Computed values

At the r2SCAN level, a Zn atom (bonded to 4 O; 3.98 Å from the defect) at an O vacancy (charge 0; the missing O was bonded to 1 In, 1 Ga and 1 Zn; nearest metals In at 1.6 Å, Ga at 1.7 Å, Zn at 1.8 Å, In at 3.7 Å and Zn at 4.0 Å) in low-density a-InGaZnO₄ (ρ = 4.75 g/cm³) (remark: not checked against measurements; a learned potential made the glass; with the core hole its sign may differ) shows an initial-state Zn 1s binding-energy shift (relative to its element's mean in the defect-free film) of 0.07 eV and an initial-state Zn 1s binding-energy shift (relative to the same atom without the defect) of -0.04 eV.